Within r²SCAN on HSE06 geometries, a Pt substitutional on Ga in GaP (charge +1, spin 1, about Cs symmetry, nucleus: Pt with 4 P at 2.31 to 2.34 Å, part of the defect and with the most spin) (remark: transition-metal guests' couplings missed their lab check; the ground state is unsure; the orbital term is left out, and may be large; in a test radical the isotropic part was over 25% off the all-electron value) is found to have an axial component (A∥ − A_iso)/2 of the ¹⁹⁵Pt hyperfine tensor of -104 MHz.
The reaction O-H* + ScCp3 → O-Sc(C5H5)2* + CpH (first ligand exchange) on (101) face of α-cristobalite (SiO₂) bearing 4.9 single silanols (≡Si–OH) per square nanometre (slab area 1.63 nm² per cell) was studied in r²SCAN+rVV10 (remark: a ligand has slipped in that state), where its ZPE contribution to the adsorption energy of the intact reactant equals -0.05 eV.
a parallel bilayer of boron phosphide with its upper layer shifted 5/12 of the cell's long diagonal from Ab Ab stacking (sites lettered from the bottom, anions in capitals, Ab Bc is at 1/3) was studied in r²SCAN+rVV10 (remark: not checked against measurements), where its energy relative to Ab Bc stacking equals 4.45 meV per unit cell, its interlayer spacing d (between the facing atomic planes) equals 3.774 angstrom and its electrostatic potential of the top vacuum region relative to the bottom one equals 95.2 mV.
The etch step (*Si)(*SiH)2Si(NH2) + HF(g) → (*Si)(*SiH)SiF(NH2) + *SiH2 (HF breaking the Si-Si chain bond) on Si(110), with one H on each top Si atom (1.25 nm² cell) was studied in r²SCAN+rVV10 (remark: this method missed its lab check on barriers), where its activation barrier relative to the adsorbed reactants equals 1.97 eV, its transition state energy ETS referenced to the free reactants equals 1.45 eV and its reverse activation barrier equals 1.58 eV.
A Sn substitutional on Zn in ZnSe (overall spin moment 0 μB when the defect charge is +2, 1 μB when it is +1) was studied in DD-r²SCAN + one-dimensional multiphonon theory with HSE06 coupling (remark: from an extrapolated curve; other routes probably dominate; such values missed their lab check badly, and real capture can be far faster), where its electron capture cross-section σn at 300 K via direct multiphonon emission, defect charge q = +2 before capture equals 6e-18 cm².
Within r²SCAN on r²SCAN+rVV10 geometries, a C atom (bonded to 3 C and Ru) of intact adsorbed Ru(EtCp)2 on Mo(110) (clean surface) (0.89 nm⁻² coverage) (remark: partly dissociated, with a bond stretched by over 18%) is found to have a ground-state Bader charge of C of 0.01 e, a final-state Bader charge of C, including the core-hole charge of -1.21 e and an increase in the adsorbate's Bader electron population with the core hole (an overestimate of the charge transfer) of 0.80.
the reaction Al(CH3CH(CH2)CH3)(MeCp)* → Al(CH3CH(CH2)CH3)* + (MeCp)* on Al-terminated D023-ZrAl3(110) was studied in rev-vdW-DF2 (remark: this method missed its lab check; no saddle, as the path falls straight to the products; the top lies below the separated reactants or products), where its peak energy of the proposed reaction pathway with respect to the adsorbed reactant equals -0.09 eV.
SiBr₃N(CH₃)₂ on Si-terminated HfSi(210) (b < c < a setting) was studied in detailed balance with unit sticking on r²SCAN+rVV10//rev-vdW-DF2 (remark: the same calculation in rev-vdW-DF2 missed its lab check on binding energies), where its log10(k_des/s⁻¹) at 200 °C equals 6.3, its log10(k_des/s⁻¹) at 300 °C equals 8.2 and its log10(k_des/s⁻¹) at 400 °C equals 9.6.
Within r2SCAN meta-GGA, Ge migration by the vacancy mechanism in TiSi2 (Cmcm) (on Si's site, paired with a vacancy of Si, axes a < c < b) is found to have a Q_Bader(Ge), lowest-energy state of -0.98 e, a magnetic moment of Ge in the lowest-energy state of 0 μB, a ΔV_rel (ground state) of -1.2 Å^3, a minimum Ge-Si distance in the ground state of 2.39 angstrom and a minimum Ge-Ti distance in the ground state of 2.57 angstrom.
Within rev-vdW-DF2 with HSE06 band edges, a H substitutional on P in ordered Ga₀.₂₅Al₀.₇₅P (P4̄3m, cubic) (chemically ordered alloy, elemental reservoirs (Δμi = 0 for all species)) (remark: not checked against measurements) is found to have a formation energy ΔEf with the Fermi level at the center of the bandgap of 3.24 eV and an energetically most favorable charge state, Fermi level halfway between VBM and CBM of 0.00 e.
A C atom (in a molecule with no bond to the surface; bonded to 3 H and C) of intact adsorbed BuPO3H2 on hydroxylated α-Al₂O₃(0001) surface with 15.3 bridging OH groups per nm² (0.73 nm⁻² coverage) was studied in r²SCAN ΔSCF on r²SCAN+rVV10 geometries (remark: its lab check passed, but had no case like this), where its C 1s BE (vs. E_vac of the adsorbate-free surface, one-point calibration to experiment) equals 289.81 eV.
Within r²SCAN+rVV10, the band of the symmetric C-H stretch of CH3 bonded to Pt (3 modes per cell) at the reacting site after the step Pt(MeCp)Me3 → C9H15Pt* + H* (Pt(MeCp)Me3 dissociates at a C-H bond of the ring's methyl) on Ru(0001) (clean) (supercell cross-section 1.0 nm²) (remark: such values missed their lab check in r2SCAN+rVV10; the product may have lower forms) is found to have an intensity-weighted average harmonic wavenumber of 3008 cm⁻¹, a fundamental frequency in the Morse oscillator model of 2878 cm⁻¹ and a harmonic wavenumber ν̃ of the deuterated analogue (D instead of H) of 2151 cm⁻¹.
Within binary-encounter-Bethe (BEB) theory on G0W0 levels//ωB97X-D3(BJ), gaseous LaCl2(NCO) (name: dichloro(isocyanato)lanthanum) (remark: not checked against measurements) is found to have a peak electron-impact total ionization cross section (TICS) of 16.9 Å² and a position of the maximum in the electron ionisation cross-section of 74 eV.
A surface Si atom (bonded to 2 Si and Ge, and to O of the adsorbate; 3.5 Å below the adsorbate-free surface's top heavy atom) beside reacted H2O2 (split into 2 × OH (on Si)) on Cl-terminated Si₀.₅Ge₀.₅(100)-(2×1) (one Cl per dimer atom) (0.82 nm⁻² coverage) was studied in HSE06 ΔSCF on r²SCAN+rVV10 geometries (remark: one random arrangement of the alloy; other products may be lower), where its Si 2p3/2 BE (vs. E_vac of the adsorbate-free surface, one-point calibration to experiment) equals 106.26 eV and its EB(Si 2p3/2) − EB(substrate Si 2p3/2) equals 0.83 eV.
A Zn atom (bonded to 4 O at 1.95 to 1.98 Å) in amorphous In-Ga-Zn-O (In:Ga:Zn = 5:1:6) (non-defective cell, melt-quench realization 6) was studied in r2SCAN meta-GGA (remark: such values missed their lab check; a learned potential made the glass), where its ⁶⁷Zn quadrupole coupling constant (C_Q) equals 8.0 MHz and its EFG tensor asymmetry equals 0.86.
Within optB88-vdW//rev-vdW-DF2, atomic Cl adsorbed on Al-terminated θ-CuAl2(001) precovered with 6.2 C2H5 per nm² (cell cross-section 1.46 nm^2) (remark: the same calculation in rev-vdW-DF2 missed its lab check on clean surfaces; the surface itself rearranges; the layer has a lower arrangement that the search missed) is found to have an Ead (negative = bound) of -3.36 eV and an adsorption energy relative to that on the clean surface (positive = destabilized) of 0.57 eV.